DFT results

Compound	Symmetry	Functional	Result
Au2IrY3	No. 123	r2SCAN	permittivity at 633 nm (ε1) -2.9; permittivity at 633 nm (ε2) 7.1
NiMgGe	No. 139	r2SCAN	site moments (Ni) 0.19 μB